TlCl (#221) | the Wannier-Mott model (on r2SCAN's masses and permittivity) | exciton radius in the hydrogenic Wannier-Mott model: 17.8 Å | Wannier-Mott exciton binding energy: 0.079 eV
LiBa$_2$Cd$_2$As$_3$ (#194) | the Wannier-Mott model (on r2SCAN's masses and permittivity) | exciton radius in the hydrogenic Wannier-Mott model: 61.5 Å | Wannier-Mott exciton binding energy: 0.011 eV
calcite-type InBO$_3$ | the Wannier-Mott model (on r2SCAN's masses and permittivity) | exciton radius in the hydrogenic Wannier-Mott model: 5.1 Å | Wannier-Mott exciton binding energy: 0.412 eV
KBaInAs$_2$ (#46) | the Wannier-Mott model (on r2SCAN's masses and permittivity) | exciton radius in the hydrogenic Wannier-Mott model: 8.3 Å | Wannier-Mott exciton binding energy: 0.118 eV